With rev-vdW-DF2, we obtain for Se₂SnZn [R3m] a volume of 28 Å³ per atom.